crystal, symmetry, case, method, remark, N↑ − N↓ summed over all C atoms [electrons], N↑ − N↓ summed over all O atoms [electrons], N↑ − N↓ summed over all Si atoms [electrons]
4H-SiC, P6_3mc, "O interstitial paired with an O interstitial (O_{i}–O_{i}), 4H, charge state -1, S = 1/2, approximately C1 symmetry", DD-PBE0 on HSE06 geometries, this charge is never the stable one, 0.62, 0.27, 0.11